| Compound | Space group | System | Theory | E$_{f}$ [eV] |
|---|---|---|---|---|
| AlGaIrCa | R3m, No. 160 | neutral Al vacancy (VAl), 52-atom cell, chemical potentials of the pure elements | DFT (PBEsol) | 2.36 |